Simulation summary

- epsilon-InSe (P-6m2), -2.4% biaxial strain in the (0001) plane: PET-OMAD-S+D3(BJ) (machine-learned potential) mean atomic volume 26 A^3/atom
- Cs2Sr2BrCl5 (No. 139): r²SCAN mean atomic volume 37 A^3/atom